Computed values

* NiIrF6 (R-3): r2SCAN+U shifted to the HSE06 gap refractive index for 589 nm light polarised normal to the c axis 1.87, n (E ∥ c, λ = 589 nm) 2.03
* thallium dysprosium zirconium selenide (Tl2Dy2ZrSe6) (C2/m, #12): r2SCAN+rVV10 shifted to the HSE06 gap 589 nm index of refraction with vibration direction approximately normal to (100) 3.06, refractive index nb at 589 nm 3.20, n(589 nm) at 7° from c 3.32
* cesium iridium niobium oxide (CsIrNbO6) (Imma, #74): r2SCAN shifted to the HSE06 gap n (E ∥ a, λ = 589 nm) 2.71, refractive index nb at 589 nm 2.68, n (E ∥ c, λ = 589 nm) 2.68
* sodium thorium neptunium nitride (Na2ThNpN4) (P2/m, #10): r2SCAN shifted to the HSE06 gap 589 nm index of refraction with vibration direction approximately normal to (100) 2.34, refractive index nb at 589 nm 3.02, n(589 nm) at 5° from c 3.05